Simulation summary

1. HNMe2 adsorbed on bare Ge(111), with adatoms and rest atoms (2×2), coverage 0.60 per nm², intact: RPBE-D3//r²SCAN+rVV10 (remark: the same calculation in r2SCAN+rVV10 missed its lab check) adsorption energy (negative if bound) -0.52 eV
2. HCN adsorbed on Al/Ir-terminated IrAl(110) precovered with 15.6 Al per nm², 1.02 nm² cell: r²SCAN+rVV10//rev-vdW-DF2 (remark: the same calculation in rev-vdW-DF2 missed its lab check on clean surfaces) adsorption energy (negative if bound) -1.97 eV, change in adsorption energy from the clean surface (positive if weaker) -0.42 eV
3. O₃ on α-quartz SiO₂(0001) with a surface F density of 9.7 nm⁻², molecularly adsorbed at 0.70 per nm²: HSE06-D3//r²SCAN+rVV10 (remark: not checked against measurements) adsorption energy (negative if bound) -0.14 eV
4. NO adsorbed on fluorinated β-Ga2O3(010), with 2.9 terminal F and 8.7 bridging F per nm², coverage 0.73 per nm², intact: rev-vdW-DF2//r²SCAN+rVV10 (remark: not checked against measurements; the surface is metastable, as it has a lower form) adsorption energy (negative if bound) -0.65 eV
5. H₂ on Si-terminated TaSi₂(10-12) with 11.8 preadsorbed Si atoms per nm², surface cell area 1.53 nm²: r²SCAN+rVV10//rev-vdW-DF2 (remark: the same calculation in rev-vdW-DF2 missed its lab check on clean surfaces) adsorption energy (negative if bound) -0.06 eV, change in adsorption energy from the clean surface (positive if weaker) -0.01 eV
6. Sn(NMe2)4 adsorbed on bare wurtzite ZnO(10-10), molecularly adsorbed at 0.75 per nm²: RPBE-D3//r²SCAN+rVV10 (remark: not checked against measurements) adsorption energy (negative if bound) -3.50 eV
7. ZrCl₄ on clean Ag(111), molecularly adsorbed at 0.87 per nm²: r²SCAN+rVV10 (remark: this method missed its lab check) adsorption energy (negative if bound) -0.84 eV
8. Si-terminated HfSi(210) slab with SiF₃I adsorbed (bulk axes b < c < a): r²SCAN+rVV10//rev-vdW-DF2 (remark: the same calculation in rev-vdW-DF2 missed its lab check) adsorption energy (negative if bound) -0.75 eV, formation energy (against HF(g), SiH4(g), HI(g) and H2(g)) -5.48 eV
9. GaMe3 adsorbed on InP(100)-(2×2), ending in P dimers with one H each, molecularly adsorbed at 0.72 per nm²: r²SCAN+rVV10 in VASP (remark: not checked against measurements; at best metastable, as a reacted form is lower in r2SCAN+rVV10) adsorption energy (negative if bound) -0.96 eV
10. ZnEt2 adsorbed on bare rutile GeO2(110), molecularly adsorbed at 0.93 per nm²: rev-vdW-DF2//r²SCAN+rVV10 (remark: not checked against measurements; depends on the slab's thickness; at best metastable, as a reacted form is lower in r2SCAN+rVV10) adsorption energy (negative if bound) -0.94 eV
11. Al(CH3CH(CH2)CH3)2(iPr-amd) adsorbed on Al/Cu-terminated θ-CuAl2(101), iPr-amd: N,N'-diisopropylacetamidinate: RPBE//rev-vdW-DF2 (remark: the same calculation in rev-vdW-DF2 missed its lab check) adsorption energy (negative if bound) 1.25 eV, formation energy (against Al(s), CH4(g), NH3(g) and H2(g)) 15.06 eV
12. InMe3 adsorbed on amorphous Si3N4 with 4.3 F and 4.3 NH per nm², coverage 0.86 per nm², intact: r²SCAN+rVV10 (remark: not checked against measurements; one small patch, and a learned potential made the glass; the surface is metastable, as it has a lower form) adsorption energy (negative if bound) -0.84 eV